First-principles data

compound	system	functional	remark	result
nitrogen dangling bond backed by two silicon atoms in the vicinity of the interface between a nitrided SiO2 film and (110)-oriented silicon	0.3 Å into the amorphous SiO2 from interface 2, total charge 0, reaction: N• + H2 → N-H + H	r²SCAN+rVV10	one path at one site in one model; the released atom ends up bonded, not free; not checked against measurements	forward barrier 0.61 eV; reverse barrier 1.52 eV; reaction energy (final less initial state) -0.90 eV
an O vacancy near the interface of Si4O5N2 on Si(001)	0.3 Å into the amorphous Si4O5N2 from interface 1, total charge 0, reaction: Si-Si + HF → Si-F + H-Si	RPBE	one path at one site in one model; the reactants have a lower arrangement; not checked against measurements	forward barrier 0.36 eV; reaction energy (final less initial state) -1.95 eV
near-interface Si dangling bond (back bonds: 2 Si, 1 O) in a HfO2/SiO2/Si(001) stack	0.6 Å into the Si from interface 1, the upper (001) face of Si against SiO2, total charge 0, reaction: Si-H + HF → Si-F + H2	r²SCAN+rVV10	one path at one site in one model; not checked against measurements	forward barrier 0.77 eV; reverse barrier 2.70 eV; reaction energy (final less initial state) -1.93 eV
As dangling bond (back-bonded to two Ga and one Al) near the Al2O3/As-terminated GaAs(001) interface	1.0 Å into the GaAs from interface 2, the lower As-terminated (001) face of GaAs against Al2O3, total charge 0, reaction: As• + H2 → As-H + H	HSE06 hybrid DFT	one path at one site in one model; the released atom ends up bonded, not free; not checked against measurements	forward barrier 0.58 eV
near-interface oxygen vacancy in the a-Al2O3/ZnO(11-20) stack	5.5 Å into the ZnO from interface 1, total charge +1, reaction: H in the O vacancy → the vacancy + H on a nearby anion	r2SCAN meta-GGA	one path at one site in one model; not checked against measurements	forward barrier 1.88 eV
a-HfO2/a-SiO2 interface with a nearby oxygen vacancy	0.3 Å into the amorphous HfO2 from interface 1, total charge +2, reaction: H in the O vacancy + H on a nearby anion → the vacancy + H2	r2SCAN meta-GGA	one path at one site in one model; may include a change elsewhere in the stack; not checked against measurements	forward barrier 2.00 eV; reverse barrier 1.64 eV; reaction energy (final less initial state) 0.37 eV
regular Si-O bond near the interface of SiO2 on the polar faces of 4H-SiC	1.7 Å into the amorphous SiO2 from interface 1, the Si face, (0001), of 4H-SiC against SiO2, total charge 0, reaction: Si-O + H2 → Si-H + H-O	HSE06 hybrid DFT	one path at one site in one model; not checked against measurements	forward barrier 2.98 eV; reverse barrier 1.21 eV; reaction energy (final less initial state) 1.77 eV
an In dangling bond (backed by two As and one O) near the interface of HfO2 on In-terminated InAs(001)	0.3 Å into the InAs from interface 1, the upper cation-terminated (001) face of InAs against HfO2, total charge 0, reaction: In• + H2 → In-H + H	HISS	one path at one site in one model; the released atom ends up bonded, not free; not checked against measurements	forward barrier 1.48 eV; reverse barrier 0.36 eV; reaction energy (final less initial state) 1.12 eV